First-principles data

Task: estimate the HSE06@PBE result for a freestanding sheet of 1T-SnSe2 (2 monolayers).
Answer: calculated min. direct gap 1.549 eV
Experimentally, bulk SnSe2 (CdI2 type, P-3m1) has a smallest direct gap of 1.62 eV (single crystal, 300 K, forbidden direct transitions, optical absorption edge).

Task: estimate the LDA+SOC result for hexagonal La2SSe2 (No. 187).
Answer: calculated min. direct gap 1.382 eV